Calculated properties

At the DFT (r2SCAN) level, Si on Hf's site next to a vacancy of O in HfSiO4 (I41/amd) (charge -2, C1 symmetry) shows a mean separation of the defect's silicon atom from 2 neighbouring oxygen atoms of 1.879 Å and a net μ_spin of 0 Bohr magnetons.

According to a mean-field microkinetic model on RPBE//rev-vdW-DF2 (worse than guessing on published processes), thermal ALD of Rh on Rh(111) from Rh(MeCp)(chd), then O2 (doses: 10 Pa for 2 s then 100 Pa for 10 s, with 5 s purges, chd: 1,3-cyclohexadiene) (remark: this model missed its lab check; depends on steps whose barriers are unknown; the model has no sink for the precursor's carbon, so any that stays limits growth; no growth of Rh, with solid RhO2 favoured; that may be false, as this functional puts deposition too far uphill) has a net areal density of Rh atoms added per cycle at 100 °C of 0.00 atoms/nm², a net areal density of Rh atoms added per cycle at 200 °C of 0.00 atoms/nm² and a net areal density of Rh atoms added per cycle at 300 °C of 0.00 atoms/nm².

At the PBEsol on HSE06 geometries level, Si on Y's site next to a vacancy of O in cubic Y2O3 (Ia-3) (charge 0, spin 1/2, on the Y site with 6 O at a mean 2.28 Å, about C1 symmetry, nucleus: Si with 2 O at 1.68 to 1.69 Å, part of the defect and with the most spin) (remark: this charge is never the stable one; the isotropic part lacks core polarization) shows a ²⁹Si isotropic hyperfine coupling constant of 19.0 MHz and an axial spin-dipolar term b of the ²⁹Si A-tensor (A∥ = a_iso + 2b) of -40.9 MHz.

At the transition-state theory on RPBE//r²SCAN+rVV10 level, the etch step (*Si)SiF3 + Br(g) → *Si• + SiBrF3(g) (Br• breaking the last Si-Si back bond; once the site has reacted with 2 F2) on mono-F-terminated Si(110), one F per top-layer Si (simulation cell with a 1.25 nm² cross-section parallel to the surface) (remark: r2SCAN+rVV10 missed its lab check on barriers; a lower path may exist; semilocal DFT tends to lower or remove radicals' barriers; without the halogen atom's spin-orbit coupling) shows a log10 of the rate of passing over the activation barrier in s⁻¹ per available site, gas reactant at 1 Torr, 25 °C of -5.7, a log10 of the rate of passing over the activation barrier in s⁻¹ per available site, gas reactant at 1 Torr, 250 °C of -1.5 and a log10 of the rate of passing over the activation barrier in s⁻¹ per available site, gas reactant at 1 Torr, 600 °C of 0.8.

At the HSE06 on r²SCAN geometries level, a Ga atom (bonded to 4 O at 1.80 to 1.90 Å) (the higher in coupling of 2 such) in amorphous oxide of In and Ga in the atomic ratio 2:1 (sample 4, generated by quenching, no defect introduced) (remark: such values missed their lab check; a learned potential made the glass) shows a gallium-71 quadrupolar coupling C_Q of 23.6 MHz.

According to DFT (r2SCAN), P at a vacancy trap on the Ti sublattice of titanium carbide (Fm-3m) (P coordination: 4 C, host C off-site) (remark: not checked against measurements; the lowest interstitial has a host atom off its site, which may take a high barrier to reach; in the undisturbed crystal it would dissolve less, bind to vacancies more strongly and perhaps move faster; the lone vacancy reconstructs, with host C displaced off the lattice sites) has a vacancy trapping energy of interstitial phosphorus neglecting zero-point energy (positive when trapping is favorable) of 5.57 eV and an E_bind(P_i–vacancy) incl. ZPE (attraction positive) of 5.56 eV.

At the r²SCAN+rVV10 level, Pr-doped monoclinic ZrO2 (P21/c) with Pr on 18.8% of cation sites and charge-compensating vacancies on 4.69% of O sites (fully relaxed, single Zr26Pr6O61 SQS) shows an average AIM (Bader) charge of Pr of 2.21 e, an average AIM (Bader) charge of Zr of 2.67 e and an average AIM (Bader) charge of O of -1.35 e.

At the DFT (r2SCAN) level, H diffusion along the coincidence interface of Mo(110) with bcc Ta(110) (9:8 lattice match, 19.5° rotation, strains of 1.1% and 1.1% in Ta) (remark: this method missed its lab check; an idealized interface; the defect probably lies lower away from the interface; an atom of the conductor has entered the other material) shows an energy of the segregated solute minus that at its most stable site in bulk Mo of -0.44 eV.

According to LAK on r²SCAN geometries, an O atom (bonded to 4 Zn; 2.87 Å from the defect) at interstitial H (charge -1; as H on metal; nearest metals Zn at 1.6 Å, In at 1.9 Å, Zn at 2.4 Å, Zn at 3.1 Å and Zn at 3.4 Å) in amorphous oxide of In and Zn in the atomic ratio 1:3 (remark: such values missed their lab check; a learned potential made the glass; usually not the lowest form at this charge) has a ¹⁷O NMR quadrupolar coupling parameter C_Q of 2.90 MHz.

At the r²SCAN+rVV10 level, a three-coordinated Si dangling-bond site (all three neighbours O) near the interface of SiO2 on a Si(001) substrate, interface model 2 (2.6 Å into the amorphous SiO2 from interface 1, total charge 0, reaction: Si• + NH3 → Si-NH2 + H) (remark: one path at one site in one model; the bonds that change differ from those named; the released atom ends up bonded, not free; only one step of a longer route, starting from an intermediate; not checked against measurements) shows a saddle-point energy relative to the neutral dangling bond and NH3 at infinite separation of -0.20 eV and a relative energy of the final state (zero: separated neutral dangling bond and NH3 gas molecule) of -1.11 eV.

According to binary-encounter-Bethe (BEB) theory on Hartree-Fock orbitals with an ωB97M-V threshold, gaseous GeMe3(OAc) (name: (acetato)trimethylgermane) (remark: not checked against measurements) has a total ionisation cross section σ_ion for 10 eV electrons of 0.0117 Å², a total ionisation cross section σ_ion for 12 eV electrons of 0.307 Å² and a total ionisation cross section σ_ion for 15 eV electrons of 1.44 Å².

According to rev-vdW-DF2, an ordered monolayer of the carboxylic acid C7H5F9O2 (R-COOH → RCOO* + H*, R = 1H,1H,2H,2H-perfluorohexyl, H* on a surface anion) on bare rutile TiO2(110) (2.61 molecules per nm², 1 per cell) (remark: not checked against measurements; sensitive to the slab's thickness) has an energy of reaction per attached molecule starting from the unfunctionalised substrate and the gas (negative if downhill) of -2.22 eV and a reaction energy per unit area relative to the uncoated surface and gas-phase molecules (negative = favorable) of -5.8 eV/nm².

According to ωB97M-V/SMD//B3LYP-D4, the intermediate in the aqueous cleavage of the Si-N bond of Si(OH)3-NH2 (a cluster model of silicon nitride) by H3PO4 (6 further explicit waters, etchant at 1 mol/L, associative path; at this point: adduct) has a Si-N WBO (bond to leaving group) of 0.42, an intrinsic atomic orbital (IAO) charge on the Si center of 1.85 e and a charge of the departing N atom in the intrinsic atomic orbital basis of -0.77 e.

According to PBEsol ΔSCF on r²SCAN geometries, a pair made of Sc incorporated on the Si sublattice and a vacant C site (Sc_Si–Va_C) in 4H-silicon carbide (P6_3mc) (4H polytype, charge +1, on the C site with 4 Si at 1.88 to 1.90 Å and the Si site with 4 C at 1.88 to 1.89 Å, atom: Sc with 4 C at 2.12 to 2.90 Å, part of the defect) (remark: such values missed their lab check, which had only other elements) has a Sc 2p BE shift referenced to the scandium-on-silicon defect with charge -1 of 1.54 eV.

According to ωB97X-D3(BJ), gaseous W(CO)5(PMe3) (name: pentacarbonyl(trimethylphosphine)tungsten) has a maximum C–W–P valence angle of 178 degrees.

At the DFT (LDA) level, cation-deficient wurtzite Zn0.67Mg0.33O with 2.08% of cation sites vacant to compensate In on 4.17% of cation sites (zero stress, one Zn29Mg16In2O48 special quasirandom structure (SQS), single-domain) (remark: the same calculation in r2SCAN+rVV10 missed its lab check) shows a piezoelectric strain coefficient d31 of -9.1 pm/V and a piezoelectric strain coefficient d15 of -10.9 pm/V.